The recoil ejection of HfS from the surface of initially bare monoclinic HfO2(-111), then modified (O replaced by S: 3.1 per nm²) (kick along the outward normal to the group HfS as a whole with ligands that it shared with its neighbours, which has 4 Hf-O, 1 Hf-S and 1 S-Hf bonds to the surface and whose Hf lies 1.48 Å below the highest atom, 1.31 nm² cell at 0 K, one trajectory after a recoil of 17.27 eV, the departing fragment being the kicked atoms with any ligands that hung on them, less any that have broken away) was studied in r2SCAN molecular dynamics (remark: may be off, as the trajectory didn't conserve energy well), where its sphere-integrated spin magnetization of the escaping fragment at 140.83 fs equals 0.00 Bohr magnetons, its sphere-integrated spin magnetization of the escaping fragment at 182.83 fs equals 0.00 Bohr magnetons, its sphere-integrated spin magnetization of the escaping fragment at 245.82 fs equals 0.00 Bohr magnetons and its sphere-integrated spin magnetization of the escaping fragment at 314.82 fs equals 0.00 Bohr magnetons.